Relaxed structures from a DFT study of C on Si's site near the interface of SiO2 on the polar faces of 4H-SiC

They can include metastable forms and reference structures, such as a clean host or a free molecule. Learned potentials proposed many of the starting structures, and made any amorphous part.

A periodic cell (C92H8O63Si119, charge -1, net moment 1 μB), relaxed in r2SCAN:
282
Lattice="11.0972 0 0 -0.4268 11.089 0 -0.8096 0.6209 25.9901" pbc="T T T"
C 4.056 4.621 0.512
C 3.175 7.621 0.641
C 7.99 1.036 0.704
C 4.929 1.626 0.668
C 0.989 5.297 0.736
C 6.159 6.854 0.682
C 8.301 9.02 0.685
C 2.331 10.559 0.679
C 10.88 0.097 0.789
C 1.901 2.382 0.765
C 10.04 3.041 0.769
C 7.04 3.881 0.751
C 9.191 6.047 0.796
C 0.19 8.274 0.802
C 5.328 9.809 0.776
Si 2.767 5.848 1.184
Si 6.608 2.164 1.322
Si 3.632 2.892 1.257
Si 5.74 5.119 1.282
Si 7.862 7.311 1.33
Si 4.89 8.079 1.336
Si 1.897 8.814 1.334
Si 7.058 10.313 1.259
Si 1.481 0.662 1.377
Si 0.621 3.57 1.389
Si 8.749 4.299 1.369
Si -0.221 6.573 1.433
Si 9.998 9.487 1.387
Si 4.048 11.028 1.354
Si 9.657 1.356 1.489
C 2.761 5.834 3.13
C 6.605 2.138 3.214
C 3.626 2.89 3.176
C 8.745 4.34 3.247
C 5.737 5.101 3.184
C 7.884 7.307 3.218
C 4.887 8.064 3.215
C 1.913 8.803 3.222
C 7.048 10.298 3.181
C 4.038 11.022 3.231
C 1.49 0.652 3.256
C 9.612 1.379 3.323
C 0.629 3.601 3.263
C -0.218 6.562 3.284
C 10.008 9.511 3.264
Si 6.183 0.415 3.845
Si 5.323 3.374 3.831
Si 2.345 4.117 3.828
Si 7.446 5.58 3.842
Si 4.459 6.331 3.816
Si 1.502 7.061 3.845
Si 6.601 8.56 3.826
Si 3.195 1.166 3.86
Si 0.222 1.883 3.906
Si 8.305 2.616 3.882
Si 10.453 4.831 3.886
Si 9.587 7.791 3.883
Si 3.615 9.295 3.862
Si 0.628 10.017 3.88
Si 8.732 10.743 3.893
C 6.173 0.4 5.744
C 5.319 3.363 5.738
C 2.348 4.109 5.738
C 7.447 5.58 5.738
C 4.458 6.325 5.725
C 1.496 7.06 5.743
C 6.595 8.547 5.731
C 3.19 1.154 5.762
C 0.207 1.879 5.788
C 8.301 2.616 5.764
C 10.445 4.833 5.767
C 9.586 7.79 5.768
C 3.61 9.285 5.757
C 0.625 10.014 5.775
C 8.728 10.739 5.776
Si 1.487 0.653 6.403
Si 9.583 1.381 6.383
Si 6.591 2.122 6.374
Si 3.618 2.877 6.385
Si 0.644 3.614 6.38
Si 8.73 4.346 6.369
Si 5.736 5.095 6.357
Si 2.765 5.831 6.38
Si -0.213 6.563 6.37
Si 7.868 7.311 6.361
Si 4.89 8.051 6.368
Si 1.911 8.784 6.389
Si 10.013 9.517 6.396
Si 7.018 10.263 6.39
Si 4.042 11.009 6.388
C 5.731 5.105 8.245
C -0.209 6.576 8.25
C 7.866 7.324 8.241
C 1.483 0.663 8.295
C 9.581 1.386 8.26
C 6.585 2.119 8.262
C 3.618 2.88 8.289
C 0.647 3.62 8.261
C 8.734 4.351 8.251
C 2.763 5.836 8.282
C 4.891 8.058 8.268
C 1.911 8.79 8.283
C 10.014 9.529 8.284
C 7.018 10.272 8.287
C 4.039 11.014 8.289
Si 6.996 3.852 8.841
Si 9.166 6.107 8.833
Si 7.878 0.912 8.916
Si 4.887 1.646 8.942
Si 1.914 2.396 8.926
Si 10.042 3.103 8.855
Si 4.038 4.604 8.92
Si 1.056 5.341 8.911
Si 6.167 6.826 8.892
Si 3.193 7.56 8.919
Si 0.201 8.297 8.905
Si 8.3 9.041 8.906
Si 5.313 9.779 8.923
Si 2.336 10.518 8.919
Si -0.66 11.261 8.911
C 10.052 3.098 10.719
C 6.988 3.85 10.696
C 9.164 6.119 10.686
C 7.881 0.924 10.832
C 1.912 2.41 10.836
C 4.041 4.611 10.831
C 1.054 5.344 10.826
C 6.169 6.83 10.794
C 3.195 7.569 10.83
C 0.197 8.297 10.798
C 8.298 9.047 10.804
C 5.312 9.784 10.832
C 2.33 10.525 10.812
C -0.665 11.273 10.805
C 4.883 1.649 10.874
Si 8.734 4.356 11.118
Si 1.474 0.676 11.418
Si 5.773 5.091 11.401
Si -0.257 6.562 11.407
Si 7.885 7.301 11.399
Si 1.898 8.8 11.427
Si 10.015 9.543 11.405
Si 7.022 10.28 11.448
Si 9.592 1.427 11.459
Si 6.606 2.166 11.459
Si 3.605 2.901 11.505
Si 0.604 3.62 11.464
Si 2.766 5.844 11.461
Si 4.903 8.06 11.472
Si 4.024 10.998 11.485
C 8.736 4.338 12.845
C 1.476 0.675 13.279
C 5.813 5.079 13.285
C -0.287 6.534 13.312
C 7.899 7.271 13.301
C 1.876 8.795 13.307
C 10.015 9.559 13.279
C 7.018 10.28 13.342
C 9.584 1.454 13.44
C 6.618 2.177 13.397
C 0.564 3.625 13.421
C 2.78 5.857 13.371
C 4.916 8.054 13.422
C 4.019 10.979 13.413
C 3.58 2.919 13.474
Si 7.634 5.439 13.82
Si 8.354 2.876 13.903
Si 10.196 4.794 13.87
Si 4.55 6.298 13.933
Si 1.417 7.071 13.908
Si 9.594 7.816 13.861
Si 0.616 10.044 13.899
Si 8.728 10.781 13.939
Si 6.167 0.43 13.977
Si 3.162 1.147 13.972
Si 0.223 1.874 13.999
Si 5.345 3.411 13.971
Si 6.659 8.527 13.976
Si 3.553 9.216 14.045
Si 2.244 4.194 14.052
C 8.719 4.405 15.169
H 1.258 7.144 15.355
O 9.533 7.954 15.497
O 6.044 0.444 15.598
O 2.955 1.03 15.608
O 5.497 3.621 15.611
O 4.774 6.163 15.57
O 6.982 8.572 15.614
O 0.668 10.214 15.551
O 8.732 10.53 15.575
O 0.422 1.661 15.668
O 1.995 4.478 15.675
O 3.316 8.949 15.67
Si 8.482 9.018 16.14
Si 1.527 0.551 16.232
H 8.7 4.448 16.255
Si 5.173 4.912 16.531
H 10.373 1.747 17.099
Si 2.39 5.135 17.109
O 2.431 6.753 17.117
Si 3.055 8.255 17.127
Si 6.198 0.768 17.157
O 7.421 1.807 17.332
O 3.87 4.573 17.432
O 6.263 5.284 17.663
O 8.744 8.983 17.711
O 1.647 0.428 17.837
O 4.86 1.475 17.76
O 4.513 8.199 17.812
O 6.054 10.429 17.887
O 9.989 1.545 17.965
O 2.055 9.107 18.082
O 1.482 4.587 18.334
Si 8.584 2.181 18.392
O 8.712 3.803 18.515
O 8.936 6.51 18.708
Si 5.557 9.086 18.652
Si 8.373 8.015 18.944
O 6.76 8.081 19.046
Si 1.458 10.339 18.954
Si 4.534 2.23 19.162
O 2.973 2.621 19.311
Si 5.865 5.051 19.257
O 5.472 3.496 19.433
Si 8.685 5.102 19.485
Si 1.86 3.727 19.67
H 4.816 5.949 19.727
O 0.034 10.065 19.662
O 8.132 1.505 19.793
O 4.847 9.566 20.008
O 7.21 5.25 20.139
O 0.505 3.022 20.216
O 2.493 10.669 20.181
O 4.946 1.174 20.305
O 9.018 8.627 20.279
O 9.781 4.897 20.647
Si 4.044 10.776 20.695
Si 10.052 9.74 20.824
O 2.407 4.697 20.88
Si 8.624 1.218 21.301
Si -0.538 3.637 21.311
O 9.195 11.024 21.319
O 1.04 6.765 21.746
O 9.498 2.514 21.754
O -0.272 9.077 22.08
O 7.289 1.026 22.219
Si 1.626 5.309 22.175
O 4.51 10.687 22.245
O 0.391 4.273 22.497
Si 0.196 7.704 22.767
Si 5.596 11.558 23.104
O 9.995 6.825 23.222
O 2.491 5.582 23.51
O 5.116 1.531 23.904
O 1.167 8.046 24.018
O 8.941 4.415 24.071
O 3.818 3.606 24.218
O 9.915 1.978 24.342
O 4.98 6.002 24.297
O 3.925 8.314 24.282
O 6.663 8.261 24.275
O 6.246 10.686 24.28
O 8.82 10.36 24.351
Si 9.632 5.863 24.469
O 2.456 1.387 24.594
Si 3.601 5.144 24.617
O 2.34 10.285 24.563
O 0.224 11.108 24.561
Si 3.926 2.116 24.816
Si 5.282 7.536 24.807
Si 2.425 8.667 24.82
Si 7.377 9.677 24.822
Si 9.795 11.576 24.947
Si 8.897 3.075 25.029
C 1.523 11.265 25.104
O 7.52 2.121 25.285
O -0.05 5.693 25.285
O 8.547 6.716 25.332
H 6.272 4.491 25.646
H 1.022 3.003 25.661
H -0.642 8.852 25.698
H 4.482 10.442 25.675

A periodic cell (C92H8O63Si119), relaxed in HSE06:
282
Lattice="11.0972 0 0 -0.4268 11.089 0 -0.8096 0.6209 25.9901" pbc="T T T"
C 4.054 4.618 0.528
C 7.993 1.037 0.713
C 4.93 1.623 0.688
C 0.983 5.295 0.744
C 6.153 6.853 0.701
C 3.17 7.617 0.655
C 8.296 9.022 0.701
C 2.331 10.556 0.695
C 10.879 0.099 0.813
C 1.898 2.378 0.785
C 10.04 3.037 0.797
C 7.039 3.879 0.768
C 9.191 6.047 0.802
C 0.188 8.273 0.82
C 5.327 9.809 0.789
Si 2.758 5.845 1.194
Si 6.612 2.161 1.336
Si 3.63 2.889 1.268
Si 5.74 5.118 1.29
Si 7.861 7.309 1.337
Si 4.885 8.08 1.344
Si 1.896 8.813 1.348
Si 7.057 10.317 1.268
Si 1.484 0.658 1.393
Si 0.622 3.573 1.404
Si 8.748 4.3 1.387
Si -0.222 6.571 1.445
Si 9.995 9.486 1.399
Si 4.046 11.026 1.368
Si 9.651 1.354 1.507
C 2.759 5.836 3.139
C 6.608 2.139 3.228
C 3.629 2.891 3.184
C 5.737 5.101 3.193
C 7.884 7.309 3.226
C 4.886 8.064 3.224
C 1.912 8.806 3.235
C 7.047 10.304 3.19
C 4.037 11.021 3.244
C 1.49 0.655 3.269
C 9.614 1.378 3.34
C 0.631 3.602 3.277
C 8.744 4.343 3.261
C -0.216 6.561 3.296
C 10.008 9.509 3.275
Si 5.323 3.377 3.843
Si 2.351 4.12 3.836
Si 7.446 5.584 3.849
Si 4.459 6.332 3.827
Si 6.602 8.563 3.833
Si 6.181 0.418 3.855
Si 3.198 1.17 3.869
Si 0.224 1.885 3.924
Si 8.308 2.622 3.891
Si 10.452 4.833 3.896
Si 1.503 7.067 3.853
Si 9.586 7.793 3.892
Si 3.614 9.297 3.871
Si 0.627 10.019 3.889
Si 8.735 10.741 3.904
C 6.176 0.409 5.749
C 5.323 3.373 5.743
C 2.351 4.119 5.741
C 7.449 5.589 5.741
C 4.462 6.336 5.729
C 1.5 7.068 5.747
C 6.598 8.559 5.732
C 3.193 1.165 5.766
C 0.21 1.888 5.796
C 8.304 2.624 5.77
C 10.449 4.841 5.773
C 9.59 7.799 5.772
C 3.614 9.296 5.763
C 0.628 10.023 5.78
C 8.73 10.747 5.782
Si 1.49 0.661 6.407
Si 9.586 1.388 6.385
Si 6.593 2.129 6.375
Si 3.622 2.886 6.388
Si 0.647 3.621 6.382
Si 8.733 4.354 6.371
Si 5.737 5.104 6.358
Si 2.77 5.839 6.383
Si -0.21 6.571 6.37
Si 7.87 7.32 6.361
Si 4.892 8.06 6.37
Si 1.914 8.792 6.392
Si 10.016 9.524 6.4
Si 7.021 10.27 6.394
Si 4.045 11.019 6.392
C 8.735 4.353 8.248
C 5.731 5.108 8.241
C -0.207 6.578 8.245
C 7.865 7.329 8.235
C 1.485 0.666 8.293
C 9.582 1.387 8.256
C 6.586 2.121 8.257
C 3.62 2.882 8.285
C 0.65 3.624 8.258
C 2.764 5.839 8.279
C 4.892 8.06 8.264
C 1.912 8.793 8.28
C 10.016 9.531 8.282
C 7.018 10.276 8.284
C 4.04 11.017 8.287
Si 10.044 3.102 8.847
Si 6.995 3.854 8.833
Si 9.167 6.112 8.822
Si 7.879 0.914 8.914
Si 4.887 1.648 8.94
Si 1.915 2.398 8.924
Si 4.039 4.605 8.916
Si 1.057 5.343 8.91
Si 6.168 6.828 8.887
Si 3.194 7.563 8.916
Si 0.202 8.297 8.901
Si 8.3 9.043 8.901
Si 5.313 9.78 8.921
Si 2.337 10.519 8.916
Si -0.66 11.263 8.907
C 10.054 3.092 10.706
C 6.984 3.846 10.682
C 9.164 6.12 10.669
C 7.88 0.921 10.822
C 1.91 2.408 10.828
C 4.04 4.607 10.82
C 1.054 5.341 10.817
C 6.167 6.829 10.782
C 3.195 7.566 10.819
C 0.196 8.293 10.789
C 8.296 9.044 10.795
C 5.311 9.782 10.824
C 2.33 10.523 10.803
C -0.666 11.273 10.796
C 4.882 1.648 10.867
Si 8.734 4.353 11.088
Si 1.473 0.674 11.406
Si 6.607 2.163 11.449
Si 5.773 5.091 11.386
Si -0.257 6.559 11.394
Si 7.883 7.298 11.385
Si 1.898 8.798 11.417
Si 10.015 9.541 11.392
Si 7.02 10.279 11.438
Si 9.589 1.425 11.45
Si 3.602 2.9 11.499
Si 0.605 3.62 11.454
Si 2.766 5.842 11.45
Si 4.902 8.059 11.463
Si 4.024 10.996 11.481
C 8.739 4.338 12.81
C 1.475 0.678 13.262
C 5.817 5.081 13.265
C -0.286 6.531 13.294
C 7.9 7.268 13.279
C 1.876 8.796 13.29
C 10.015 9.557 13.26
C 7.017 10.281 13.326
C 9.582 1.453 13.424
C 6.62 2.179 13.379
C 0.562 3.625 13.405
C 2.783 5.858 13.353
C 4.917 8.056 13.404
C 4.018 10.98 13.404
C 3.581 2.922 13.459
Si 10.192 4.791 13.839
Si 7.638 5.435 13.787
Si 9.594 7.814 13.842
Si 8.355 2.881 13.869
Si 4.553 6.298 13.917
Si 1.42 7.07 13.889
Si 0.616 10.046 13.881
Si 8.728 10.775 13.922
Si 6.167 0.432 13.967
Si 3.159 1.147 13.96
Si 0.222 1.873 13.989
Si 5.347 3.416 13.957
Si 2.243 4.197 14.038
Si 6.662 8.526 13.956
Si 3.551 9.215 14.035
C 8.719 4.406 15.127
H 1.262 7.14 15.337
O 4.784 6.162 15.546
O 9.536 7.946 15.472
O 0.666 10.216 15.525
O 6.054 0.46 15.584
O 2.946 1.03 15.589
O 0.42 1.658 15.649
O 5.504 3.631 15.588
O 6.989 8.565 15.585
O 8.734 10.516 15.552
O 1.981 4.492 15.652
O 3.313 8.944 15.653
Si 8.484 9.007 16.118
Si 1.521 0.547 16.215
H 8.702 4.447 16.212
Si 5.17 4.915 16.514
Si 6.197 0.771 17.149
H 10.375 1.773 17.095
Si 2.384 5.143 17.089
O 2.429 6.757 17.088
Si 3.048 8.258 17.116
O 7.429 1.794 17.334
O 3.862 4.574 17.397
O 4.864 1.485 17.748
O 6.25 5.282 17.651
O 8.74 8.962 17.685
O 4.499 8.213 17.811
O 1.213 11.502 17.816
O 6.037 10.428 17.869
O 9.994 1.568 17.957
O 2.039 9.101 18.064
O 1.487 4.601 18.321
Si 8.585 2.186 18.39
O 8.696 3.809 18.5
Si 5.551 9.092 18.646
O 8.927 6.506 18.714
Si 8.367 8.013 18.932
Si 1.454 10.332 18.942
O 6.756 8.091 19.032
Si 4.524 2.236 19.148
Si 5.851 5.053 19.244
O 2.965 2.629 19.29
O 5.453 3.503 19.424
Si 8.668 5.098 19.482
Si 1.859 3.738 19.655
H 4.802 5.955 19.709
O 0.04 10.065 19.668
O 8.15 1.514 19.795
O 4.857 9.576 20.007
O 7.193 5.249 20.127
O 0.504 3.038 20.198
O 2.497 10.659 20.159
O 4.929 1.18 20.291
O 9.016 8.633 20.257
O 9.754 4.875 20.648
Si 4.042 10.781 20.681
Si 10.051 9.733 20.818
O 2.406 4.7 20.87
Si 8.634 1.214 21.299
Si -0.538 3.631 21.3
O 9.19 11.01 21.322
O 9.523 2.493 21.764
O 1.046 6.758 21.76
O -0.286 9.057 22.076
O 7.294 1.03 22.217
Si 1.629 5.298 22.169
O 4.509 10.704 22.234
O 0.392 4.268 22.483
Si 0.197 7.696 22.77
Si 5.6 11.561 23.093
O 10.005 6.814 23.247
O 2.493 5.555 23.512
O 5.121 1.52 23.919
O 1.168 8.047 24.022
O 8.935 4.41 24.11
O 3.83 3.599 24.25
O 4.972 6.005 24.32
O 3.922 8.318 24.306
O 6.661 8.26 24.31
O 6.253 10.685 24.269
O 9.913 1.976 24.373
O 8.826 10.357 24.389
Si 9.633 5.857 24.489
O 2.465 1.377 24.627
Si 3.599 5.138 24.622
O 2.327 10.282 24.592
O 0.229 11.123 24.593
Si 3.934 2.106 24.828
Si 5.275 7.538 24.823
Si 2.419 8.667 24.828
Si 7.373 9.682 24.833
Si 9.797 11.576 24.969
Si 8.899 3.069 25.056
C 1.522 11.265 25.123
O 7.526 2.114 25.326
O -0.058 5.686 25.317
O 8.552 6.707 25.358
H 1.018 2.994 25.682
H 6.27 4.49 25.664
H -0.643 8.855 25.717
H 4.482 10.441 25.688

A periodic cell (C92H8O63Si119, charge -1, net moment 1 μB), relaxed in HSE06:
282
Lattice="11.0972 0 0 -0.4268 11.089 0 -0.8096 0.6209 25.9901" pbc="T T T"
C 4.074 4.646 0.51
C 4.929 1.649 0.632
C 7.98 1.068 0.725
C 0.988 5.316 0.75
C 6.157 6.899 0.715
C 3.171 7.647 0.668
C 8.289 9.06 0.721
C 10.858 0.128 0.829
C 1.892 2.387 0.784
C 10.032 3.064 0.803
C 7.045 3.913 0.783
C 9.191 6.072 0.81
C 0.172 8.291 0.848
C 5.312 9.839 0.793
C 2.275 10.542 0.762
Si 3.638 2.889 1.218
Si 2.772 5.862 1.178
Si 6.582 2.186 1.315
Si 5.744 5.149 1.288
Si 7.862 7.341 1.343
Si 7.037 10.351 1.275
Si 4.019 11.075 1.308
Si 1.471 0.685 1.405
Si 0.628 3.583 1.39
Si 8.744 4.325 1.393
Si 4.88 8.114 1.356
Si 1.881 8.815 1.389
Si 9.986 9.513 1.414
Si 9.636 1.383 1.514
Si -0.224 6.586 1.457
C 2.759 5.848 3.139
C 6.599 2.156 3.226
C 3.627 2.906 3.171
C 5.735 5.123 3.198
C 7.883 7.328 3.236
C 4.882 8.084 3.236
C 7.039 10.323 3.199
C 4.024 11.036 3.222
C 1.479 0.666 3.284
C 9.605 1.397 3.349
C 0.628 3.614 3.276
C 8.741 4.361 3.271
C -0.22 6.571 3.31
C 1.902 8.796 3.276
C 10.003 9.527 3.29
Si 6.162 0.435 3.842
Si 5.315 3.391 3.831
Si 2.353 4.127 3.822
Si 7.443 5.601 3.849
Si 4.454 6.348 3.825
Si 6.597 8.581 3.835
Si 3.195 1.185 3.851
Si 0.219 1.899 3.925
Si 8.295 2.637 3.887
Si 10.45 4.842 3.897
Si 1.502 7.066 3.868
Si 9.585 7.807 3.897
Si 3.607 9.317 3.867
Si 0.624 10.028 3.897
Si 8.727 10.76 3.906
C 6.168 0.42 5.747
C 5.318 3.385 5.742
C 2.348 4.127 5.74
C 7.446 5.6 5.747
C 4.457 6.347 5.734
C 6.595 8.57 5.739
C 3.189 1.175 5.764
C 0.205 1.899 5.803
C 8.297 2.635 5.774
C 10.445 4.849 5.779
C 1.496 7.069 5.764
C 9.588 7.808 5.781
C 3.61 9.309 5.768
C 0.624 10.032 5.792
C 8.725 10.759 5.788
Si 1.488 0.672 6.403
Si 9.581 1.4 6.383
Si 6.586 2.14 6.37
Si 3.619 2.895 6.381
Si 0.646 3.63 6.38
Si 8.729 4.363 6.37
Si 5.733 5.114 6.355
Si 2.767 5.843 6.385
Si -0.214 6.578 6.374
Si 7.866 7.331 6.361
Si 4.888 8.071 6.367
Si 1.911 8.799 6.391
Si 10.012 9.535 6.401
Si 7.014 10.283 6.39
Si 4.039 11.03 6.387
C 5.729 5.114 8.243
C 7.863 7.335 8.24
C 1.482 0.673 8.296
C 9.579 1.394 8.259
C 6.582 2.128 8.258
C 3.617 2.888 8.286
C 0.648 3.63 8.261
C 8.732 4.359 8.252
C 2.763 5.843 8.285
C -0.21 6.583 8.252
C 4.889 8.067 8.267
C 1.91 8.798 8.285
C 10.012 9.538 8.287
C 7.014 10.283 8.287
C 4.037 11.024 8.289
Si 10.043 3.108 8.846
Si 6.992 3.859 8.831
Si 9.163 6.117 8.823
Si 7.875 0.921 8.912
Si 4.885 1.654 8.937
Si 1.914 2.404 8.922
Si 4.037 4.609 8.915
Si 1.056 5.348 8.91
Si 6.165 6.833 8.885
Si 3.191 7.567 8.915
Si 0.2 8.303 8.9
Si 8.296 9.049 8.9
Si 5.31 9.786 8.919
Si 2.334 10.525 8.914
Si -0.662 11.269 8.906
C 10.053 3.094 10.708
C 6.983 3.847 10.683
C 9.162 6.121 10.672
C 7.878 0.923 10.824
C 1.909 2.411 10.829
C 4.039 4.609 10.823
C 1.053 5.343 10.82
C 6.165 6.83 10.784
C 3.194 7.568 10.822
C 0.194 8.296 10.791
C 8.295 9.046 10.796
C 5.309 9.784 10.826
C 2.328 10.525 10.804
C -0.668 11.275 10.798
C 4.88 1.651 10.868
Si 8.732 4.354 11.087
Si 1.472 0.676 11.404
Si 6.606 2.164 11.448
Si 5.772 5.092 11.385
Si -0.258 6.561 11.393
Si 7.882 7.299 11.383
Si 1.897 8.799 11.415
Si 10.013 9.543 11.391
Si 7.02 10.281 11.437
Si 9.587 1.426 11.451
Si 3.601 2.901 11.498
Si 0.604 3.621 11.453
Si 2.765 5.843 11.451
Si 4.901 8.06 11.462
Si 4.022 10.998 11.478
C 8.738 4.336 12.811
C 1.475 0.676 13.261
C 5.817 5.079 13.265
C -0.286 6.529 13.294
C 7.9 7.266 13.278
C 1.876 8.794 13.29
C 10.015 9.556 13.261
C 7.018 10.278 13.326
C 9.582 1.45 13.429
C 6.62 2.176 13.38
C 0.562 3.623 13.406
C 2.783 5.857 13.356
C 4.918 8.053 13.404
C 4.018 10.977 13.402
C 3.58 2.92 13.46
Si 10.192 4.79 13.839
Si 7.638 5.434 13.787
Si 9.595 7.812 13.84
Si 8.355 2.879 13.87
Si 4.554 6.295 13.919
Si 1.42 7.069 13.89
Si 0.616 10.044 13.879
Si 8.728 10.771 13.927
Si 6.167 0.428 13.965
Si 3.159 1.145 13.959
Si 0.224 1.87 13.989
Si 5.347 3.413 13.957
Si 2.243 4.195 14.039
Si 6.663 8.523 13.955
Si 3.553 9.211 14.033
C 8.719 4.405 15.128
H 1.259 7.14 15.337
O 4.789 6.155 15.547
O 9.538 7.938 15.47
O 0.666 10.211 15.522
O 6.057 0.441 15.58
O 2.949 1.023 15.588
O 0.428 1.654 15.648
O 5.508 3.625 15.587
O 6.991 8.554 15.584
O 3.316 8.93 15.648
O 8.733 10.504 15.557
O 1.979 4.482 15.653
Si 8.485 8.994 16.122
Si 1.526 0.538 16.217
H 8.701 4.444 16.213
Si 5.173 4.906 16.516
Si 6.207 0.74 17.148
H 10.384 1.775 17.068
Si 2.384 5.125 17.095
O 2.429 6.74 17.085
Si 3.063 8.236 17.11
O 7.438 1.762 17.328
O 3.864 4.561 17.393
O 4.873 1.446 17.745
O 6.251 5.265 17.655
O 8.743 8.929 17.688
O 4.522 8.174 17.784
O 1.224 11.482 17.814
O 10.008 1.547 17.926
O 6.054 10.392 17.854
O 2.066 9.087 18.058
O 1.493 4.575 18.323
Si 8.599 2.146 18.385
O 8.693 3.769 18.504
Si 5.559 9.06 18.636
O 8.924 6.466 18.711
Si 8.375 7.977 18.937
Si 1.467 10.31 18.94
O 6.765 8.066 19.038
Si 4.524 2.196 19.145
Si 5.851 5.019 19.249
O 2.963 2.586 19.255
O 5.453 3.468 19.407
Si 8.671 5.058 19.488
O 0.045 10.023 19.636
Si 1.861 3.69 19.652
H 4.803 5.92 19.716
O 8.183 1.44 19.775
O 4.834 9.544 19.973
O 7.194 5.212 20.129
O 0.496 2.997 20.175
O 2.496 10.635 20.163
O 4.932 1.145 20.287
O 9.04 8.586 20.258
O 9.758 4.833 20.647
Si 4.044 10.746 20.688
Si 10.086 9.681 20.815
O 2.422 4.623 20.87
Si 8.653 1.15 21.292
Si -0.532 3.582 21.299
O 9.229 10.957 21.319
O 9.524 2.445 21.743
O 1.125 6.67 21.821
O -0.209 8.993 22.036
O 7.314 0.95 22.187
Si 1.673 5.184 22.206
O 4.542 10.635 22.218
O 0.388 4.212 22.479
Si 0.264 7.648 22.779
Si 5.589 11.555 23.082
O 10.037 6.816 23.25
O 2.573 5.349 23.525
O 5.121 1.539 23.818
O 1.235 8.037 24.018
O 8.926 4.439 24.114
O 2.473 2.143 24.305
O 4.98 6.206 24.256
O 6.7 8.323 24.32
O 3.964 8.491 24.339
O 6.229 10.73 24.306
O 9.881 2.008 24.368
O 4.551 3.819 24.375
O 8.797 10.406 24.385
Si 9.636 5.877 24.498
Si 3.759 5.168 24.617
O 2.281 10.356 24.607
O 0.168 11.162 24.606
Si 3.961 2.32 24.664
Si 5.291 7.667 24.838
Si 2.44 8.73 24.843
Si 7.365 9.742 24.855
Si 9.747 11.622 24.986
Si 8.878 3.1 25.063
O 7.518 2.134 25.338
O -0.055 5.713 25.323
C 1.239 10.815 25.334
O 8.561 6.734 25.365
H 1.101 2.931 25.671
H 6.261 4.512 25.679
H -0.647 8.869 25.744
H 4.484 10.472 25.692
